The reaction Si-O + NH3 → Si-NH2 + H-O of one molecule with one Si-O bond in densified a-SiO$_{2}$ (one typical bond, r = 1.62 Å, θ(Si–O–Si) = 125°, nearest neighbors of attacked Si: 4 O, of leaving O: 2 Si) was studied in transition-state theory on r2SCAN+rVV10 (remark: not checked against measurements; the glass is a bond-switching model; other bonds change too; a higher saddle may lie on the way; no tunnelling or back reaction), where its log10 of the reaction rate per bond in s⁻¹ at 400 °C, in equilibrium with the gas at 1 bar equals -13.7 and its log10 of the reaction rate per bond in s⁻¹ at 900 °C, in equilibrium with the gas at 1 bar equals -5.8.
One impact of a neutral 50 eV Ar atom on unterminated amorphous Al$_{2}$O$_{3}$ (0° off-normal, 0 K slab, initial line of flight 0.83 Å from O (z = 1.5 Å) and 1.21 Å from Al (z = 1.9 Å), depth z positive into the slab from the outermost host atom) was studied in r2SCAN molecular dynamics (remark: one trajectory, not a mean; a learned potential made the glass), where its nearest-neighbor distance d$_{NN}$ of the projectile at 26.5 fs equals 1.77 Å, its nearest-neighbor distance d$_{NN}$ of the projectile at 36.1 fs equals 2.01 Å, its nearest-neighbor distance d$_{NN}$ of the projectile at 70.1 fs equals 2.28 Å, its nearest-neighbor distance d$_{NN}$ of the projectile at 113.7 fs equals 2.55 Å, its nearest-neighbor distance d$_{NN}$ of the projectile at 217.4 fs equals 2.34 Å and its nearest-neighbor distance d$_{NN}$ of the projectile at 298.7 fs equals 2.62 Å.